Computed values

r2SCAN with HSE06 band edges gives Mo$_{3}$S$_{4}$/aluminum nitride (000-1) (remark: this method failed its lab check) a Schottky barrier Φ$_{n}$ of 2.37 eV and a Schottky barrier Φ$_{p}$ of 3.23 eV.
r2SCAN+rVV10 gives cubic lanthanum hafnate (110)/cubic aluminum phosphide (110) an interface separation energy of 1.18 J/m^2, a smallest cross-interface atomic separation of 1.78 Å and an interface dipole (ID) of -1.77 eV.
r2SCAN meta-GGA predicts that a crystalline Nb$_{3}$Pt gate on alumina, with 4.5 O/nm² at the interface (remark: a learned potential made the glass; this method failed its lab check) has an effective work function of 4.470 eV.
r2SCAN with HSE06 band edges predicts that Yb$_{3}$Si$_{5}$/4H-SiC (000-1) (remark: this method failed its lab check) has a Schottky barrier Φ$_{n}$ of 1.95 eV and a Schottky barrier Φ$_{p}$ of 1.19 eV.
r2SCAN+rVV10 gives iridium (001) on Ta-terminated ε-TaN-structured tantalum nitride (0001) (remark: this method failed its lab check) a work of interfacial separation per unit area of 7.18 J/m^2, an adhesion work (no more than twice the surface energy of the metal) of 7.11 J/m^2 and a Young–Dupré contact angle of 0 °.
r2SCAN+rVV10 gives hexagonal molybdenum phosphide (10-10)/orthorhombic Ba$_{2}$ZnSb$_{2}$ (010) a smallest cross-interface atomic separation of 2.85 Å and an interface dipole (ID) of 2.64 eV.
r2SCAN+rVV10 with HSE06 band edges predicts that trigonal barium magnesium niobate (11-20)/monoclinic hafnium trisulfide (001) has a valence band offset of Ba$_{3}$MgNb$_{2}$O$_{9}$ with respect to HfS$_{3}$ of -0.61 eV and a conduction band offset of Ba$_{3}$MgNb$_{2}$O$_{9}$ with respect to HfS$_{3}$ of 1.71 eV.
r2SCAN with HSE06 band edges gives Ti on AlP(110) (remark: this method failed a lab check: a barrier's change between two contacts on one III–V crystal; this method failed a lab check: a barrier's change between two nitrides or other such compounds on Si or Ge) a Schottky barrier Φ$_{n}$ of 0.42 eV and a Schottky barrier Φ$_{p}$ of 1.84 eV.
r2SCAN meta-GGA gives tungsten monoboride/silicon (110) an interfacial energy σ of 1.51 J/m^2.
r2SCAN meta-GGA gives purple plague/silicon (001) an interfacial energy σ of 1.16 J/m^2.
r2SCAN+rVV10 predicts that a bilayer with gallium(II) sulfide on top of Mo$_{x}$W$_{1-x}$Se$_{2}$ (x = 0.75) has an E$_{b}$ of 14.74 meV Å⁻², an interfacial distance of 3.518 Å and an interfacial dipole shift of -0.035 eV.
r2SCAN+rVV10 gives titanium nitride (001) on lithium fluoride (001) a film–substrate separation of 2.22 Å.